Computed values

Formula & System & Functional & Remark & Total electron-impact ionization cross section at 10 eV [Å²] & Total electron-impact ionization cross section at 12 eV [Å²] & Total electron-impact ionization cross section at 15 eV [Å²] & Total electron-impact ionization cross section at 20 eV [Å²] & Total electron-impact ionization cross section at 30 eV [Å²] & Total electron-impact ionization cross section at 50 eV [Å²] \\
\hline
gaseous GeI4 & name: germanium tetraiodide & binary-encounter-Bethe (BEB) theory on G0W0 levels//ωB97X-D3(BJ) & not checked against measurements & 0.153 & 2.96 & 8.13 & 14.7 & 22.0 & 25.5 \\